a-Ta0.68Nb0.24La0.08O2.42
functional: r2SCAN with HSE06's shift
remark: a learned potential made the glass
calculated band gap energy by the Tauc method: 4.41 eV
optical constant n at 633 nm: 2.129

amorphous Si88Al12 oxynitride with 79% N
functional: r2SCAN+rVV10
remark: a learned potential made the glass
mass density: 3.040 g/cm³
Young's modulus of elasticity: 239 GPa
mean number of nearest neighbours around a cation: 4.02
avg. bond length: 1.740 Å
formation energy E_f: -1.45 eV/atom

amorphous Ti81Hf11Bi8 oxide
functional: r2SCAN with HSE06's shift
remark: a learned potential made the glass
calculated band gap energy by the Tauc method: 3.94 eV
optical constant n at 633 nm: 2.408

amorphous Mo0.63Al0.26Ti0.11 alloy
functional: r2SCAN meta-GGA
remark: a learned potential made the glass
mass density: 7.618 g/cm³
average coordination number: 12.6
avg. bond length: 2.845 Å
formation energy E_f: 0.0457 eV/atom

a-AlScOxNy (Al:Sc = 67:33, O:N = 57:43)
functional: r2SCAN with HSE06's shift
remark: a learned potential made the glass
calculated band gap energy by the Tauc method: 4.13 eV
optical constant n at 633 nm: 2.056

a-Si-C-H (37 at.% C and 5 at.% H, balance Si, 2.605 g/cc)
functional: r2SCAN meta-GGA
remark: a learned potential made the glass
dielectric constant κ (static): 14.4

a-In0.2Ge0.13Sb0.08Se0.59
functional: r2SCAN with HSE06's shift
remark: a learned potential made the glass
optical constant n at 1550 nm: 2.935

amorphous Co0.71Nb0.14Ta0.09Cr0.06 alloy
functional: r2SCAN meta-GGA
remark: a learned potential made the glass
mass density: 9.852 g/cm³
average coordination number: 12.5
avg. bond length: 2.616 Å
formation energy E_f: 0.0952 eV/atom

a-AlMgOxNy (Al:Mg = 53:47, O:N = 91:9)
functional: r2SCAN with HSE06's shift
remark: a learned potential made the glass
calculated band gap energy by the Tauc method: 4.35 eV
optical constant n at 633 nm: 1.709

amorphous Si80Ca20 oxynitride with 52% N
functional: r2SCAN+rVV10
remark: a learned potential made the glass
mass density: 2.842 g/cm³
Young's modulus of elasticity: 139 GPa
mean number of nearest neighbours around a cation: 4.43
avg. bond length: 1.913 Å
formation energy E_f: -2.01 eV/atom

amorphous Sb31As18S41Te10
functional: r2SCAN with HSE06's shift
remark: a learned potential made the glass; this method failed a lab check: Tauc gap, between like materials
calculated band gap energy by the Tauc method: 1.20 eV

a-Zr0.37Al0.34Ta0.29O1.975
functional: r2SCAN with HSE06's shift
remark: a learned potential made the glass
calculated band gap energy by the Tauc method: 4.84 eV
optical constant n at 633 nm: 2.025

a-SiOxNy (O:N = 71:29)
functional: r2SCAN+rVV10
remark: a learned potential made the glass
mass density: 2.420 g/cm³
Young's modulus of elasticity: 108 GPa
mean number of nearest neighbours around a cation: 3.97
avg. bond length: 1.663 Å
formation energy E_f: -2.28 eV/atom

amorphous Ge50S25Se25
functional: r2SCAN with HSE06's shift
remark: a learned potential made the glass
optical constant n at 1550 nm: 3.299

a-Ti0.5Y0.5O1.75
functional: r2SCAN+rVV10
remark: a learned potential made the glass
mass density: 4.638 g/cm³
Young's modulus of elasticity: 117 GPa
mean number of nearest neighbours around a cation: 6.21
avg. bond length: 2.149 Å
formation energy E_f: -3.62 eV/atom

a-Ge0.37Se0.63
functional: r2SCAN+rVV10
remark: a learned potential made the glass
mass density: 4.328 g/cm³
Young's modulus of elasticity: 19.2 GPa
average coordination number: 2.71
avg. bond length: 2.393 Å
formation energy E_f: -0.192 eV/atom

amorphous Co0.6Ta0.11Fe0.09B0.2 alloy
functional: r2SCAN meta-GGA
remark: a learned potential made the glass
mass density: 9.825 g/cm³
average coordination number: 12.1
avg. bond length: 2.461 Å
formation energy E_f: -0.0241 eV/atom

a-Ge0.4Sb0.29Se0.31
functional: r2SCAN+rVV10
remark: a learned potential made the glass
mass density: 5.329 g/cm³
Young's modulus of elasticity: 37.8 GPa
average coordination number: 3.17
avg. bond length: 2.594 Å
formation energy E_f: -0.00978 eV/atom

amorphous Fe0.78Co0.12P0.1 alloy
functional: r2SCAN meta-GGA
remark: a learned potential made the glass
mass density: 7.494 g/cm³
average coordination number: 12.6
avg. bond length: 2.569 Å
formation energy E_f: -0.00810 eV/atom

a-As0.3Sb0.2Se0.24S0.26
functional: r2SCAN+rVV10
remark: a learned potential made the glass
mass density: 4.325 g/cm³
Young's modulus of elasticity: 17.9 GPa
average coordination number: 2.54
avg. bond length: 2.483 Å
formation energy E_f: -0.0815 eV/atom

a-Ge0.33Te0.17Se0.5
functional: r2SCAN with HSE06's shift
remark: a learned potential made the glass; this method failed a lab check: Tauc gap, between like materials
calculated band gap energy by the Tauc method: 1.10 eV

a-Ge0.115As0.37Sb0.1Se0.415
functional: r2SCAN+D3
remark: a learned potential made the glass
energy of formation: -0.0452 eV/atom

a-Sn0.5Ge0.27Ga0.14Hf0.09O1.93
functional: r2SCAN with HSE06's shift
remark: a learned potential made the glass
optical constant n at 633 nm: 1.981

amorphous As47Ge9Te44
functional: r2SCAN+rVV10
remark: a learned potential made the glass
mass density: 5.225 g/cm³
Young's modulus of elasticity: 21.5 GPa
average coordination number: 2.68
avg. bond length: 2.593 Å
formation energy E_f: 0.0999 eV/atom